Calculated properties

[r2SCAN] NiZnP2 [Cmcm]: V/N = 16.6 Å^3/atom
[r2SCAN] HfNb5C4 [C2/m]: V/N = 13.4 Å^3/atom